Calculated properties

Calculations on AgS2 (001) (Pa-3, No. 205) (6.1 Å thick) with HSE06 yield a work function φ of 5.57 eV.

With PBEsol, we obtain for the point defect Cu_Ag in Al5Ga2Ag (C2/m, No. 12) (1 of 4 replaced) an electronic density of states near the Fermi level (within about 0.4 eV) of 0.349 states/eV per atom.

With HSEsol, we obtain for CdBe2Se3 (Fdd2, No. 43) a calculated energy gap of 3.27 eV.

With DD-RSH-CAM, we obtain for Th2N2Se (P-3m1, No. 164) a calculated widest DOS gap near the Fermi level EF of 2.594 eV and a calculated HOMO-LUMO gap of 2.594 eV.

With HSE06, we obtain for CsI4 (001) (P21/c, No. 14) (20.4 Å thick) an EA of 3.36 eV.

With PBEsol, we obtain for the point defect Ir_Co (next to 4 Mn and 8 Ni) in Ni4Co2FeMn (P4/mmm, No. 123) (1 of 8 replaced) (remark: doubtful) a total spin moment ms of the cell of 42.17 Bohr magnetons.

With r²SCAN+SOC, we obtain for AlInAs2 (Amm2, No. 38) an electronic density of states near the Fermi level (within about 0.4 eV) of 0.312 states/eV per atom.

Calculations on a neutral V vacancy (site 2 of 2) in V2W (P63/mmc) (36-atom cell, V-rich) with PET-MAD-S 1.6 (machine-learned potential) yield a formation energy of 2.18 eV.

With r2SCAN, we obtain for the (11-20) surface of VGaO2 (R-3m) (5.5 Å film) an average distance from each atom to its closest neighbor of 1.933 Å, a film thickness (nucleus to nucleus) of 4.254 Å and a closest atom–atom distance of 1.786 Å.

With PBEsol, we obtain for AgBSe2 (I-42d, No. 122) an electron band mass of 0.37 m0.

With PBEsol, we obtain for the (100) surface of TiPdNiAu (I-4m2) (5.8 Å film) a surface energy of 2.25 J/m².

With MACE-MPA-0 (machine-learned potential), we obtain for GaTi3O (Cmcm, No. 63) a shear modulus (VRH average) of 73.40 GPa, an aggregate Young's modulus Y (VRH) of 191.7 GPa, a Poisson's ratio (Hill) of 0.306, a vL (polycrystal) of 6.837 km/s, a transverse sound velocity vt of the polycrystalline aggregate of 3.617 km/s and a Debye characteristic temperature from elastic data of 504.6 K.

With HSE06, we obtain for InMg2N (11-20) (R-3m, No. 166) (6.4 Å thick) a calculated energy gap of 0.00 eV.

With HISS, we obtain for Sr2AlGeAs (P21/m) a calculated energy gap of 0.82 eV.

With r2SCAN, we obtain for the point defect Li_Mg (next to 1 Au, 8 Mg and 3 Pt) in Au2Pt2Mg7 (Imm2, No. 44) (x_Li = 2.86%) an electronic density of states near the Fermi level (within about 0.4 eV) of 0.326 states/eV per atom.

Calculations on the (110) surface of HfAlC2 (P4/mmm) (6.8 Å film) with optB88-vdW yield an electronic density of states near the Fermi level (within about 0.2 eV) of 0.635 states/eV per atom.

With HSE06, we obtain for a (010)-oriented film of NiSrF4 (slab thickness of about 7 Å, surface indexed in the ordered cell) (remark: not the ground state) an E_vac − E_VBM of 8.15 eV.

Calculations on rutile-type silica (100) (6.3 Å thick) with BKS (force field) yield a surface energy of 3.02 J/m². In the lab, SiO2 (amorphous) shows a mean surface energy of 0.259 J/m² (296 K, heat of solution).

Calculations on NiPd3 (100) (I4/mmm, No. 139) (5.7 Å thick) with MS1 (remark: doubtful: it includes the strain energy of another functional's geometry) yield a surface energy of 1.70 J/m².

Calculations on FeZr3N (110) (Cmcm, No. 63) (6.2 Å thick) with PBEsol yield a surface energy of 2.13 J/m².

Calculations on a neutral Mg vacancy in Mg2Sc2Au2AgZn (P-4m2) (32-atom cell) with r2SCAN yield an average outward displacement of the defect's nearest neighbors of -0.353 Å and a maximum host-atom displacement of 1.305 Å.

Calculations on the point defect B_N in InTi3N (Cmmm, No. 65) (1 of 6 replaced) with PBEsol yield a substitution energy E_sub of 3.23 eV.

Calculations on the (010) surface of CaYCuTe3 (P21/m) (4.2 Å film) with r²SCAN+rVV10+SOC (remark: doubtful: it includes the strain energy of another functional's geometry) yield a surface energy of 0.59 J/m².

Calculations on a neutral As vacancy in Ga2PAs (P-4m2) (32-atom cell, from the pure elements) with PET-OMat-S (machine-learned potential) yield a formation energy of 2.90 eV.

Calculations on the (110) surface of ZnSnBi2 (I-42d) (4.6 Å film) with HSE12s yield an EA of 4.08 eV.

With HSE06, we obtain for Au3Rb2CsAs2 (C2/m, No. 12) a calculated energy gap of 1.72 eV.

Calculations on RhY2Si2 (010) (C2/m, No. 12) (8.3 Å thick) with r2SCAN yield a surface energy of 1.76 J/m².

Calculations on the (11-20) surface of U2SbN2 (P-3m1) (5.7 Å film) with rev-vdW-DF2+SOC (remark: doubtful: it includes the strain energy of another functional's geometry) yield a surface energy of 1.48 J/m².

Calculations on CuNi2Zr (I4/mmm, No. 139) with MACE-MPA-0 (machine-learned potential) yield an atomic volume of 13.8 A^3/atom.

With r2SCAN, we obtain for the point defect Se_As in MgBaAsH (P3m1, No. 156) (1 of 9 replaced) a substitution energy E_sub of 0.13 eV.

Calculations on a neutral B interstitial in CaCu6As2 (P4/mmm) (36-atom cell) with PBEsol yield an electronic density of states near the Fermi level (within about 0.4 eV) of 0.318 states/eV per atom.

With r²SCAN+rVV10, we obtain for CrBO4 (I-4, No. 82) a magnetic moment per atom of 0.17 μ_B/atom.